DFT results

When the reaction Ge-O + HCl → Ge-Cl + H-O of one molecule with one Ge-O bond in amorphous GeO2 (at one 1.75 Å bond picked for a low transition state, with the attacked Ge bonded to 4 O, and the leaving O to 2 Ge at an angle of 119° to the bond) is calculated with transition-state theory on r²SCAN+rVV10 (remark: not checked against measurements; a learned potential made the glass; other bonds change too; the highest of 3 saddles; rough, as the saddle's unstable mode wasn't resolved; a higher saddle may lie on the way; no tunnelling or back reaction), the log10 of the prefactor in s⁻¹ (including the zero-point term, 900 °C) is 11.3.

We ran HSE06 hybrid DFT on the Sn$_\text{Hf}$-Ta$_\text{Hf}$ complex in baddeleyite-type hafnium oxide (total magnetic moment 0 μB for q = -1 and 1 μB for q = -2, metastable configuration at q = -1) (remark: the host also self-traps holes; such values missed their lab check) and found that its emission width at 0 K (hole capture at charge -2) is 0.51 eV.

When tetragonal PbTiO$_3$ (001) (space group P4mm) grown on SrO-terminated SrRuO$_3$(001) and capped by SrO-terminated SrMoO$_3$(001), in short circuit (17 cation planes thick, ending in TiO2, cubic perovskite SrRuO3 and cubic perovskite SrMoO3 strained to fit the film, abrupt single-domain model, polarized away from the top interface, reached by spontaneous reversal from the opposite polarity) is calculated with PBEsol on r²SCAN+rVV10 geometries (remark: the same calculation in HSE06 missed its lab check; carriers spilled into the film in r2SCAN+rVV10, so barriers and fields reflect a pinned band edge, not the interface), the electron barrier (interface that the polarization points away from) is 0.59 eV, the electron barrier (interface that the polarization points toward) is -0.31 eV, the hole barrier (interface that the polarization points away from) is 1.04 eV and the hole barrier (interface that the polarization points toward) is 1.94 eV.

When an additional F atom in a-Ta$_{75}$Si$_{25}$ (mean over sampled cells, zero-point vibrations neglected) is calculated with RPBE on rescaled r²SCAN geometries (remark: not checked against measurements; a most stable site has a host atom moved to another place, and a lower one may have been missed; a learned potential made the glass), the solution energy at the most stable site (per atom, from F2 gas) is -1.80 eV.

We ran r2SCAN meta-GGA on a Ga atom (bonded to 4 O; 2.39 Å from the defect) at an O vacancy holding two H (charge +2; as one H on metal and a hydroxyl; the missing O was bonded to 3 Ga; nearest metals Ga at 1.7 Å, Ga at 2.1 Å, Ga at 2.9 Å, Ga at 3.3 Å and Ga at 3.4 Å) in Ga$_2$O$_3$ in the amorphous phase (remark: not checked against measurements; a learned potential made the glass; without the cell's charged background, about 0.2 eV higher per unit of positive charge; with the core hole its sign may differ) and found that its initial-state Ga 1s binding-energy shift (relative to its element's mean in the defect-free film) is 0.67 eV and its initial-state Ga 1s binding-energy shift (relative to the same atom without the defect) is 0.65 eV.

We ran r²SCAN on HSE06 geometries on B on Si's site next to Se on Si's site in diamond cubic Si (Fd-3m) (charge 0, spin 1/2, about Cs symmetry, nucleus: Si with 4 Si at 2.36 to 2.37 Å, 5.87 Å from the atom with the most spin, mean of 2 alike) (remark: probably depends on the cell's size) and found that its net spin on the atom (in its Voronoi cell) is 0.006 electrons.

We ran HSE06-D3(BJ)//r²SCAN+rVV10 on the reaction Zr-O-H* + SiMe3(NMe2) → Zr-O-SiMe3* + HNMe2 (next cycle's ligand exchange; following O-H* + ZrCl4 → O-ZrCl3* + HCl and then O-ZrCl3* + H2O → O-ZrCl2(OH)* + HCl and then O-ZrCl2(OH)* + H2O → O-ZrCl(OH)2* + HCl and then O-ZrCl(OH)2* + H2O → O-Zr(OH)3* + HCl; the grafted Zr is bonded to one O and one OH of the surface) on (101) face of α-cristobalite (SiO$_2$) bearing 4.9 single silanols (≡Si–OH) per square nanometre (1.63 nm² supercell) (remark: not checked against measurements) and found that its adsorption energy before reaction (negative if bound) is -0.86 eV, its reaction energy (from the separated reactants to the separated products) is -1.02 eV, its reaction energy (from the separated reactants to the separated products, at the best site found) is -1.13 eV, its reaction energy (from the separated reactants to the adsorbed products, before desorption) is -1.38 eV and its desorption energy of the gaseous product is 0.36 eV.

When a C atom (bonded to H and 2 C; C-C 1.39 Å) of intact adsorbed aniline on AlN(0001) with 0.75 F per top-layer Al atom (at a coverage of 1.00/nm²) is calculated with r²SCAN ΔSCF on r²SCAN+rVV10 geometries (remark: not checked against measurements; the slab has an unscreened polarization field; a bond of the surface opens), the core-level C 1s binding-energy shift (relative to C bonded to H and 2 C in gaseous aniline, 1.39 and 1.39 Å from its heavy neighbours) is 1.12 eV, the initial-state part of the C 1s shift (relative to C bonded to H and 2 C in gaseous aniline, 1.39 and 1.39 Å from its heavy neighbours) is 2.22 eV and the final-state (screening) part of the C 1s shift (relative to C bonded to H and 2 C in gaseous aniline, 1.39 and 1.39 Å from its heavy neighbours) is -1.10 eV.

We ran r2SCAN meta-GGA on an O atom (bonded to 1 In, 1 Ga and 2 Zn; 3.73 Å from the defect) (the lower in coupling of 2 such) at an O vacancy (charge +2; the missing O was bonded to 2 In and 1 Zn; nearest metals In at 1.7 Å, In at 2.4 Å, Zn at 2.8 Å, Ga at 3.1 Å and Zn at 3.5 Å) in amorphous In-Ga-Zn oxide (In:Ga:Zn = 2:1:2) (remark: such values missed their lab check; a learned potential made the glass) and found that its quadrupole coupling C_Q of ¹⁷O is -1.70 MHz and its field-gradient asymmetry η is 0.58.

When the Ti(CH$_3$)Cl$_3$* + H* → Ti(CH$_3$)Cl$_2$* + HCl* step on the (100) surface of TiN with mixed N/Ti termination is calculated with r²SCAN+rVV10//rev-vdW-DF2 (remark: the same calculation in rev-vdW-DF2 missed its lab check; freeing the products takes more than this barrier; the path's real top is probably higher; only an estimate, as no saddle converged; a reactant or product has no intact minimum), the activation barrier from the separately adsorbed reactants is 2.46 eV.

We ran RPBE//rev-vdW-DF2 on the reaction HI* → H* + I* on Ru(0001) precovered with 1.9 (Cp) per nm² (surface cell area 1.59 nm²) (remark: not checked against measurements) and found that its reaction energy (each species adsorbed separately) is -2.25 eV.

When an H atom (neighbours In at 1.99 Å (which has 4 O), In at 2.11 Å (5 O), In at 2.31 Å (5 O); nearest O at 2.57 and 2.57 Å) at an O vacancy holding one H (charge +1; as H on metal; the missing O was bonded to 4 In; nearest metals In at 2.1 Å, In at 2.1 Å, In at 2.4 Å, In at 2.5 Å and Ga at 3.4 Å) in amorphous In-Ga-O with In:Ga = 2:1 is calculated with HSE06 on r²SCAN geometries (remark: such values missed their lab check, which had only other elements; a learned potential made the glass), the quadrupole coupling C_Q of ²H is 0.041 MHz and the field-gradient asymmetry η is 0.36.

We ran HSE06 hybrid DFT on the As$_\text{Ge}$-F$_\text{i}$ complex in germanium-I (at the experimental lattice parameters, charge state 0, C_3v symmetry) (remark: the cell may be too small) and found that its bond length F-Ge (the shortest at the defect, 64-site cell, one k-point) is 1.999 Å.

We ran r²SCAN ΔSCF on r²SCAN+rVV10 geometries on an O atom (in C5H14NOSn; bonded to H and Sn; donating an H bond to O) of the adsorbed product of the step O-Sn(iPr)(NMe2)2* + H2O → O-Sn(iPr)(NMe2)(OH)* + HNMe2 (earlier: Sn(iPr)(NMe2)3 binds at O-H and loses NMe2 as HNMe2) on a-InGaZnO$_4$ functionalized with OH at 6.9 groups/nm² (at a coverage of 0.86/nm²) (remark: its lab check passed, but had no case like this; one small patch, and a learned potential made the glass; the surface is metastable, as it has a lower form; the product may have lower forms) and found that its core-level O 1s binding energy (from the vacuum level of the adsorbate-free surface, calibrated to one measured line) is 535.56 eV, its core-level O 1s binding-energy shift (relative to the substrate's own line) is 1.02 eV, its initial-state part of the O 1s shift (relative to the substrate's own line) is -0.05 eV and its final-state (screening) part of the O 1s shift (relative to the substrate's own line) is 1.07 eV.

When the pre-reaction complex of the gas-phase protolysis W(NH$_2$)$_3$F$_3$ + NH$_3$ → W(NH$_2$)$_4$F$_2$ + HF (total electron spin 0) is calculated with r²SCAN-D4//ωB97X-D3(BJ) (remark: not checked against measurements), the enthalpy at 298 K relative to the separated reactants is -26.6 kJ/mol.

We ran HISS on the H$_\text{i}$-O$_\text{i}$ complex in bixbyite indium oxide (Ia$\bar{3}$) (total magnetic moment 1 μB for q = +2 and 0 μB for q = +1, metastable configuration at q = +2) (remark: the pair isn't bound at some charges; such values missed their lab check) and found that its vertical emission energy if radiative (electron capture at charge +2) is 1.13 eV.

When rupture of the Si-N bond of Si(NH$_2$)$_3$-N(SiH$_3$)$_2$ (cluster model of silicon nitride) in aqueous solution by H$_2$O$_2$ with its O-O bond kept (associative pathway, 3 additional explicit waters, etchant concentration 1 mol/L) is calculated with ωB97M-V/SMD//B3LYP-D4 (remark: this method missed its lab check), the Gibbs energy of the reactant complex relative to the separated reactants (25 °C) is 16.3 kJ/mol, the Gibbs energy of the first transition state relative to the separated reactants (Si-O forms, 25 °C) is 54.4 kJ/mol, the Gibbs energy of the first intermediate relative to the separated reactants (adduct, 25 °C) is -3.2 kJ/mol, the Gibbs energy of the second transition state relative to the separated reactants (H transfer, 25 °C) is 21.6 kJ/mol, the Gibbs energy of the second intermediate relative to the separated reactants (adduct, 25 °C) is 5.4 kJ/mol and the Gibbs energy of the third transition state relative to the separated reactants (Si-O forms and H transfer, 25 °C) is 44.1 kJ/mol.

We ran HSE06 ΔSCF on r²SCAN geometries on Al on Ga's site next to Sc on Ga's site in wurtzite GaN (P63mc) (charge 0, atom: N with 1 Al at 1.88 Å, 2 Ga at 1.94 Å and 1 Sc at 2.07 Å, 1.9 Å from the defect) (remark: such values missed their lab check) and found that its core-level N 1s binding-energy shift (relative to the perfect crystal) is -0.49 eV.

When Y on Al's site next to a vacancy of O in alpha-Al2O3 (R-3c) (charge -1, spin 1/2, about C1 symmetry, nucleus: Al with 5 O at 1.87 to 2.05 Å, 3.03 Å from the atom with the most spin) is calculated with HSE06 hybrid DFT (remark: the isotropic part lacks core polarization), the isotropic ²⁷Al hyperfine coupling a is -88.1 MHz and the axial ²⁷Al hyperfine coupling b (A∥ = a + 2b) is -3.40 MHz.

When the Be$_\text{Si}$-P$_\text{C}$ complex in 4H-silicon carbide (P6$_3$mc) (4H polytype, charge -1, on the Si site with 4 C at 1.89 to 1.90 Å and the C site with 4 Si at 1.89 Å, atom: P with 1 Be at 2.05 Å and 3 Si at 2.14 Å, part of the defect) is calculated with HSE06 ΔSCF on r²SCAN geometries (remark: such values missed their lab check, which had only other elements), the core-level P 2p binding-energy shift (relative to P on Si's site at charge +1) is -4.57 eV.

We ran B2GP-PLYP-D3(BJ)//ωB97X-D3(BJ) on F atom loss from gaseous MoF$_5$(NiPr$_2$) to form MoF$_4$(NiPr$_2$) (remark: not checked against measurements) and found that its bond dissociation energy at 0 K is 3.46 eV.

When the point defect Be$_\text{i}$ in Ti$_2$AlC (P6$_3$/mmc) is calculated with r2SCAN meta-GGA, the magnetic moment of Be is 0 μB, the relaxation volume is 3.8 Å³, the shortest Be-Al distance is 2.20 Å and the shortest Be-Ti distance is 2.81 Å.

We ran PBEsol ΔSCF on r²SCAN+rVV10 geometries on a Cl atom (in Cl3Si; bonded to Si, and to Zn of the surface; Cl-Si 2.10 Å, Cl-surface Zn 2.56 Å) of the adsorbed product of the step Si2Cl6 → SiCl3* + SiCl3* (SiCl3 = trichlorosilyl) on ZnO(10$\bar{1}$0) (wurtzite, clean surface) (at a coverage of 0.75/nm²) (remark: its lab check passed, but had no case like this; the product may have lower forms) and found that its core-level Cl 2p3/2 binding energy (from the vacuum level of the adsorbate-free surface, calibrated to one measured line) is 205.63 eV.

When the point defect Zr$_\text{Mg}$ in rocksalt magnesium oxide (total magnetic moment 0 μB for q = +2 and 1 μB for q = +1) is calculated with DD-r²SCAN, the transition level above valence band (+2/+1) is 5.95 eV and the transition level below conduction band (+2/+1) is 2.67 eV.